Simulation summary

Calculations on Cl on C's site in 3C-SiC (F-43m) (3C polytype, charge +2, spin 1/2, about Td symmetry, nucleus: Si with 3 C at 1.82 Å and 1 Cl at 2.31 Å, with the most spin, mean of 4 alike) with HSE (remark: the cell is far too small for this state) yield a net spin on the atom (in its Voronoi cell) of 0.051 electrons, a net s spin on the atom (in its PAW sphere) of 0.002 electrons, a net p spin on the atom (in its PAW sphere) of 0.021 electrons and a net d spin on the atom (in its PAW sphere) of 0.002 electrons. With DD-PBE0 on HSE06 geometries, we obtain for a vacant oxygen site adjacent to a lanthanum-for-hafnium substitution in monoclinic hafnium dioxide (P21/c, #14) (charge +2, spin 1/2, on the O site with 3 Hf at a mean 2.08 Å, about C1 symmetry, nucleus: Hf with 7 O at 2.03 to 2.59 Å, 2.59 Å from the atom with the most spin) a net spin on the atom (in its Voronoi cell) of -0.003 electrons. With PBEsol on HSE06 geometries, we obtain for manganese in an interstitial position adjacent to a boron substitutional in diamond cubic elemental silicon (charge 0, spin 2, about Cs symmetry, nucleus: Si with 4 Si at 2.35 to 2.36 Å, 4.8 Å from the atom with the most spin, mean of 2 alike) a net spin on the atom (in its Voronoi cell) of 0.027 electrons. With DD-PBE0 on HSE06 geometries, we obtain for hydrogen in an interstitial position adjacent to a phosphorus-for-silicon substitution in alpha-quartz silicon dioxide (P3221, #154) (charge +1, spin 1/2, about C1 symmetry, nucleus: Si with 4 O at 1.59 to 1.68 Å, 2.83 Å from the atom with the most spin) (remark: this charge is never the stable one) a net spin on the atom (in its Voronoi cell) of 0.000 electrons.